First-principles data

1. VPd₃ (Pm3̄m, No. 221): LDA density of states within about 0.4 eV of the Fermi energy 1.063 states/eV per atom, spin polarisation near the Fermi level 72.03 %, largest local magnetic moment (spin contribution) 1.210 μ_B
2. ScCuHfS₄ (Imma, No. 74), As-for-S substitution (next to 1 Cu, 1 Hf and 2 Sc), sublattice concentration 1/16: PET-OMat-S (machine-learned potential) ΔE_sub 2.5 eV
3. H₃CdSI₃ (P1, No. 1), atomically thin sheet, 4 layers thick: r2SCAN+rVV10 (remark: doubtful) electron affinity 3.1 eV
4. PbAt₂ (R3̄m, No. 166), atomically thin sheet, 3 layers thick: LAK calculated Eg^dir 2.025 eV
5. Zn3P2O8 (P-1): HSE06+BSE Eb^exc of the direct-exciton ground state 0.761 eV, reflectivity R(λ = 589 nm) 7.536 %, refractive index n (λ = 589 nm) 1.757
6. Hg₆TeSSe₄ (Cm, No. 8): BLYP volume 34 A^3/atom
7. Ga₂Al₃P₅ (C2, No. 5), Cd-for-Al substitution (site 2 of 2), sublattice concentration 1/9: PET-MAD-S 1.6 (machine-learned potential) ΔE_sub 1.7 eV
8. KAg₃Te₂ (C2/m, No. 12), (110) surface, thickness t = 8.6 Å: MS-B86bl (remark: doubtful: it includes the strain energy of another functional's geometry) surface energy 0.2 J/m²